Simulation summary

| Crystal | Symmetry | System | Theory | Remark | Result |
|---|---|---|---|---|---|
| Ti3AgCu4 | Pmm2 | neutral Cu vacancy (next to 4 Cu and 8 Ti), 32-atom cell, from the pure elements | PBEsol | - | E$_f$ 1.59 eV |
| chromium monogermanide | - | (10-10) thin film, t ≈ 12 Å, outermost Ge atoms replaced with Ga | HISS | - | workfunction 4.17 eV |
| SrGe2As2 | - | neutral Ge vacancy in a sheet, 35-atom cell | HSE06 | - | calculated largest energy gap near the Fermi level 0.635 eV |
| SrPdAgSi$_2$ | I-4m2 | substitutional La impurity at the Sr site (La$_{Sr}$), on 1 of 5 sublattice sites | r2SCAN | - | substitution energy -1.00 eV |
| Mg$_6$NiO$_8$ | Fm-3m | - | DD-RSH-CAM | doubtful | calculated largest energy gap near the Fermi level 5.157 eV |
| Y4SiGeTe2 | P2/m | Bi substituting for Te (site 1 of 2), 1 in 8 | r2SCAN | - | a-axis lattice constant 7.347 Å; unit-cell parameter b 4.243 Å; lattice constant c 7.528 Å; avg. dopant–NN distance (6 neighbors) 3.145 Å; lattice volume change on a per-atom basis 0.119 % |
| ordered CoSe$_{1.25}$S$_{0.75}$ | R3 | - | SCAN | - | near-Fermi-level density of states (DOS, window half-width ≈ 0.4 eV) 0.752 states/eV per atom |
| hexagonal mercury monoxide | - | substitutional Ni impurity at the Hg site (Ni$_{Hg}$), on 1 of 12 sublattice sites | HSE06 | doubtful: it includes the strain energy of another functional's geometry | substitution energy -1.24 eV |
| Cu$_2$HgGeS$_3$Te(010) slab | Cm | 7.9 Å thick | rev-vdW-DF2 | - | electron affinity (EA) 4.48 eV |
| RhPd | - | (0001) thin film, ~9 Å thick ({0001} of the parent hexagonal lattice), outermost Pd replaced by Ni | PBEsol+SOC | - | workfunction 4.96 eV |
| CaRh$_2$In | R-3m | - | r2SCAN | - | calculated energy gap 0.00 eV |
| Si$_2$CGe | Cmm2 | neutral vacant Ge site (Va$_{Ge}$) (site 2 of 2), 32-atom cell, μ$_i$ = μ$_i$(pure element) | LDA | doubtful: it includes the strain energy of another functional's geometry | E$_f$ 1.34 eV |
| YSc$_2$ZrSb$_2$(100) slab | I4mm | 6.2 Å thick | MACE-MPA-0 (machine-learned potential) | - | E$_{surf}$ 1.00 J m⁻² |
| Na$_2$CdSiSe$_4$ | I-42m | - | PET-OMAD-S (machine-learned potential) | - | elastic stiffness constant C$_{44}$ 9.68 GPa; ν$_H$ 0.309; polycrystalline longitudinal sound velocity 3.224 km/s; polycrystalline shear wave velocity 1.695 km/s; Debye characteristic temperature from elastic data 197.9 K |
| ScAu$_2$AgGa$_2$ | P-3m1 | substitutional Hf impurity at the Sc site (Hf$_{Sc}$), on 1 of 6 sublattice sites | r2SCAN | - | substitution energy 0.94 eV |
| MoSSe | Pmma | neutral S vacancy, 24-atom cell | r2SCAN+D3(BJ) | - | mean radial shift ⟨Δr⟩ of the defect's first neighbours (negative if inward) -0.025 Å; largest host-atom relaxation distance 0.070 Å |